Simulation summary

* cubic Al3Sc (space group #221), free-standing 1.02 nm thick (100) film, 5 atomic layers thick, Al-terminated top and bottom, top side covered with 6 ordered H adatoms per nm²: RPBE on rescaled r2SCAN geometries (remark: this method missed its lab check on elements' work functions) WF (avg. of top and bottom faces) 4.13 eV
* hafnon (HfSiO4), H at an interstitial site (H(i)), charge +1, atom: Hf with 8 O at 2.04 to 2.29 Å and 1 H at 2.53 Å, 2.5 Å from the defect: r2SCAN ΔSCF (remark: such values missed their lab check, which had only other elements; the frozen core may make Hf's shifts 10 to 20% too large) Hf 4f binding energy shift with respect to the pristine bulk 0.47 eV, Hf 4f initial-state CLS vs. defect-free bulk 0.48 eV, ΔEB(Hf 4f) due to final-state effects (vs. the pristine host) -0.01 eV
* amorphous RuO2 film on Ru(0001) bearing 3.8 OH/nm² (model of the native oxide on Ru), reaction Ru(tmm)(CO)3 → Ru(tmm)(CO)2* + CO (Ru(tmm)(CO)3 = tricarbonyl(trimethylenemethane)ruthenium) at a full inhibitor layer of butanethiol (bound by BuSH + OH* → C4H9S* + H2O; 3.8 per nm²), less one molecule per cell,, 1.57 nm² periodic slab model: r2SCAN+rVV10 (remark: not checked against measurements; a spectator ligand has slipped on or left its metal; an unconfirmed saddle; its electronic state is in doubt; one patch of a glass that a learned potential made; the reference layer relaxed to a lower form) ΔE‡ relative to the separated reactants 2.01 eV, transition-state energy difference between the inhibited and uninhibited surfaces (inhibited − uninhibited, each at its best site) 1.69 eV
* gas-phase reaction Hf(N(CH3)2)3Cp + HOSiH2OSiH2OH → Hf(OSiH2OSiH2OH)(N(CH3)2)3 + CpH, path: proton relay through the neighboring OH; second reactant: a molecular model of a pair of neighbouring silanols; surface modeled: silica: transition-state theory with Eckart tunneling on ωB97M-V//ωB97X-D3(BJ) (remark: not checked against measurements; the direct proton transfer may be lower) log10 k at 100 °C (high-pressure limit, k in cm³ molecule⁻¹ s⁻¹) -29.5, log10 k at 200 °C (high-pressure limit, k in cm³ molecule⁻¹ s⁻¹) -27.1, log10 k at 300 °C (high-pressure limit, k in cm³ molecule⁻¹ s⁻¹) -25.5, log10 k at 400 °C (high-pressure limit, k in cm³ molecule⁻¹ s⁻¹) -24.3
* H-covered Ge(001)-2×1, with its top layer of Si, reaction H* + H* → H2(g) (recombinative desorption) at the two atoms of one dimer (Si-H and Si-H), 2.56 nm² simulation cell: r2SCAN+rVV10 (remark: this method missed its lab check on barriers) reaction barrier 2.64 eV, Eb,rev referenced to the adsorbed products 0.52 eV
* α-cristobalite SiO2(101) surface with 4.9 single silanol groups per nm², band of the scissor of SiH2 bonded to two O (one mode per cell) at the reacting site after the step O-SiH3* + H2O → O-SiH2(OH)* + H2 (earlier: SiH3(NiPr2) binds at O-H and loses NiPr2 as HNiPr2), slab model with a cell area of 1.6 nm²: rev-vdW-DF2 (remark: not checked against measurements; the product may have lower forms) IR intensity per cell from the dynamic dipole normal to the surface 51 km/mol
* monoclinic HfO2 (space group P21/c), C on O's site next to Si on Hf's site, charge -2, at a 4-fold site of O, C1 symmetry: HSE06 at r2SCAN's lattice ⟨d(Si–O)⟩ over 2 O neighbors of the defect Si 1.680 Å, C–Si bond length at the defect 1.838 Å
* clean RuAl(110), surface Al atom (bonded to 6 Ru and 3 Al, and to O of the adsorbate; level with the adsorbate-free surface's top heavy atom) beside reacted HCOOH (split into CHO2 (on Al and Ru) and H (on Ru)), 1.00 nm⁻² coverage: r2SCAN ΔSCF on r2SCAN+rVV10 geometries (remark: its lab check passed, but had no case like this; other products may be lower) ΔBE(Al 2p3/2) vs. the substrate peak 0.72 eV, Al 2p3/2 core-level shift excluding final-state screening, relative to the same line of the substrate 0.74 eV, final-state contribution to the Al 2p3/2 core-level shift relative to the substrate peak -0.02 eV